We ran r2SCAN meta-GGA on O hopping between interstitial positions in RuTi [#221] (at the top of the highest barrier on the 3D diffusion pathway, 2 Ti and 3 Ru neighboring O) and found that its energy ħω of the lower of the two O modes transverse to the diffusion path (frozen lattice) is 57 meV and its energy ħω of the higher of the two O modes transverse to the diffusion path (frozen lattice) is 94 meV.